Calculated properties

With RPBE//r²SCAN+rVV10, we obtain for the etch step (*Si)3Si• + BCl3(g) → (*Si)3SiCl + BCl2(g) (the dangling bond taking Cl from BCl3) on Si(111), with one H on each top Si atom (1.15 nm² cell) (remark: r2SCAN+rVV10 missed its lab check on barriers; a state is metallic, and so sensitive to the k-mesh; semilocal DFT tends to lower or remove radicals' barriers) an activation barrier relative to the adsorbed reactants of 0.86 eV and a ΔE_overall (maximum of later-state minus earlier-state energy, incl. desorption) of 1.20 eV.
Calculations on the reaction MeSH → SMe* + H* (by S-H scission, opening one of the surface's Si-O bonds; MeSH = methanethiol) on a-SiO2 with an OH site density of 4.1 sites/nm² (1.45 nm² cell) with HSE06-D3(BJ)//r²SCAN+rVV10 (remark: r2SCAN+rVV10 missed its lab check on barriers; a lower path may exist; one patch of a glass that a learned potential made; the slab has a lower form) yield an activation energy from the adsorbed state of 1.82 eV and a saddle-point energy relative to the isolated reactants of 1.06 eV.